Computed values

## K2PbHgCl6 [R3], Ba substituting for K (site 2 of 2), 1 in 6
LDA results
remark: doubtful: it includes the strain energy of another functional's geometry
energy of substitution: -1.44 eV

## tetragonal CaScSe2 (100) [No. 129], 9.9 Å film
r²SCAN+rVV10 results
remark: doubtful
D(E) averaged from about 0.2 eV below to about 0.2 eV above EF: 0.611 states/eV per atom

## orthorhombic VBr2I [No. 63], substitutional Se on the Br site, 1 in 16
MVS results
D(E) averaged from about 0.4 eV below to about 0.4 eV above EF: 0.574 states/eV per atom
spin polarization near EF: 99.50 %
net spin magnetization integrated over the cell: 15.01 μB
largest atomic spin magnetic moment: 1.890 μB

## VO2 [Pbca]
BEEF-vdW results
largest atomic spin magnetic moment: 1.069 μB